Calculated properties

Ag2CuAl2 [Immm], -1% biaxial strain in the (001) plane by r2SCAN -> density of states N(E) averaged over approximately E_F ± 0.2 eV 0.283 states/eV per atom